First-principles data

formula & system & functional & remark & result \\
\hline
scission of the Si-N bond of Si(NHSiH3)2F-NHSiH3 (a Si3N4 model cluster) by H2F3⁻ in aqueous solution & 3 added explicit waters, c(etchant) = 1 mol/L, along the associative path & ωB97M-V/SMD//B3LYP-D4 & this method missed its lab check & electronic energy of the reactant complex relative to the separated reactants -36.7 kJ/mol; electronic energy of the first transition state relative to the separated reactants (Si-F forms and H transfer) -21.4 kJ/mol; electronic energy of the first intermediate relative to the separated reactants (adduct) -65.3 kJ/mol; electronic energy of the second transition state relative to the separated reactants (4 H transfers) -45.7 kJ/mol; electronic energy of the second intermediate relative to the separated reactants (adduct) -90.6 kJ/mol; electronic energy of the third intermediate relative to the separated reactants (adduct) -96.0 kJ/mol \\
Si-Si bond-breaking attack of OH⁻(aq) on the SiH2(OH)-Si(SiH3)3 cluster model of silicon & 3 added explicit waters, c(etchant) = 1 mol/L, along the associative path & ωB97M-V/SMD//B3LYP-D4 & this method missed its lab check & electronic energy of the reactant complex relative to the separated reactants -83.4 kJ/mol; electronic energy of the first transition state relative to the separated reactants (Si-O forms) -31.4 kJ/mol; electronic energy of the first intermediate relative to the separated reactants (adduct) -80.2 kJ/mol; electronic energy of the second transition state relative to the separated reactants (Si-Si breaks) -80.6 kJ/mol; electronic energy of the second intermediate relative to the separated reactants (with the bond broken and a new group on the center) -124.5 kJ/mol; electronic energy of the third transition state relative to the separated reactants (H transfer) -84.7 kJ/mol \\
aqueous cleavage of the Si-H bond of Si(BH3⁻)(SiH3)(OH)-H (a cluster model of silicon with boron) by OH⁻ & 3 added explicit waters, c(etchant) = 1 mol/L, along the associative path & ωB97M-V/SMD//B3LYP-D4 & this method missed its lab check; continuum solvation is poor at so high a charge & electronic energy of the reactant complex relative to the separated reactants -47.3 kJ/mol; electronic energy of the first transition state relative to the separated reactants (Si-O forms) 5.0 kJ/mol; electronic energy of the first intermediate relative to the separated reactants (adduct) 1.1 kJ/mol; electronic energy of the second transition state relative to the separated reactants (Si-H breaks) 12.6 kJ/mol; electronic energy of the second intermediate relative to the separated reactants (with the bond broken and a new group on the center) -30.3 kJ/mol; electronic energy of the third transition state relative to the separated reactants (H transfer) -15.3 kJ/mol \\
reaction of HCl with Ge(OH)3–OGeH3 (model compound for GeO2) that cleaves the Ge–O linkage in aqueous solution & extra explicit H2O: 3, etchant: 1 mol/L, preassociated, mechanism: associative & ωB97M-V/SMD//B3LYP-D4 & this method missed its lab check & electronic energy of the reactant complex relative to the separated reactants -54.8 kJ/mol; electronic energy of the first transition state relative to the separated reactants (Ge-Cl forms and H transfer) -45.9 kJ/mol; electronic energy of the intermediate relative to the separated reactants (adduct) -53.7 kJ/mol; electronic energy of the second transition state relative to the separated reactants (Ge-O breaks) -37.5 kJ/mol; electronic energy of the product complex relative to the separated reactants -43.9 kJ/mol \\
the aqueous cleavage of the Si-Si bond of Si(SiH3)2F-SiH3 (a cluster model of silicon) by water & 3 further explicit waters, in pure water, associative path & ωB97M-V/SMD//B3LYP-D4 & this method missed its lab check & electronic energy of the reactant complex relative to the separated reactants -32.6 kJ/mol; electronic energy of the first transition state relative to the separated reactants (Si-O forms and 2 H transfers) 23.3 kJ/mol; electronic energy of the intermediate relative to the separated reactants (adduct) 21.8 kJ/mol; electronic energy of the second transition state relative to the separated reactants (Si-Si breaks and 2 H transfers) 61.5 kJ/mol; electronic energy of the product complex relative to the separated reactants -112.0 kJ/mol \\
aqueous oxidation of the Si-Si bond of SiH(OSiH3)2-SiH3 (a cluster model of silicon's native oxide) by H2O2 & stepwise oxidative pathway, 1 M etchant, 3 added explicit waters & ωB97M-V/SMD//B3LYP-D4 & this method missed its lab check & electronic energy of the reactant complex relative to the separated reactants -28.5 kJ/mol; electronic energy of the first transition state relative to the separated reactants (Si-O forms and H transfer) 8.3 kJ/mol; electronic energy of the intermediate relative to the separated reactants (adduct) 6.9 kJ/mol; electronic energy of the second transition state relative to the separated reactants (Si-O forms, Si-Si breaks, O-O breaks and H transfer) 41.5 kJ/mol; electronic energy of the product complex relative to the separated reactants -583.4 kJ/mol \\
the aqueous cleavage of the Si-N bond of Si(NHSiH3)2(NH2)-NHSiH3 (a cluster model of silicon nitride) by F⁻ & 3 further explicit waters, etchant at 1 mol/L, associative path & ωB97M-V/SMD//B3LYP-D4 & this method missed its lab check & electronic energy of the reactant complex relative to the separated reactants -41.9 kJ/mol; electronic energy of the first transition state relative to the separated reactants (Si-F forms) -24.4 kJ/mol; electronic energy of the first intermediate relative to the separated reactants (adduct) -44.2 kJ/mol; electronic energy of the second transition state relative to the separated reactants (H transfer) -4.8 kJ/mol; electronic energy of the second intermediate relative to the separated reactants (adduct) -14.7 kJ/mol; electronic energy of the third transition state relative to the separated reactants (Si-N breaks) 1.8 kJ/mol \\
the aqueous cleavage of the Si-Si bond of Si(OH)3-SiH2OH (a cluster model of silicon) by F⁻ & 3 further explicit waters, etchant at 1 mol/L, associative path & ωB97M-V/SMD//B3LYP-D4 & this method missed its lab check & electronic energy of the reactant complex relative to the separated reactants -72.7 kJ/mol; electronic energy of the first transition state relative to the separated reactants (Si-F forms) -51.4 kJ/mol; electronic energy of the first intermediate relative to the separated reactants (adduct) -62.5 kJ/mol; electronic energy of the second transition state relative to the separated reactants (Si-Si breaks) -26.1 kJ/mol; electronic energy of the second intermediate relative to the separated reactants (with the bond broken and a new group on the center) -48.6 kJ/mol; electronic energy of the third transition state relative to the separated reactants (H transfer) -34.3 kJ/mol \\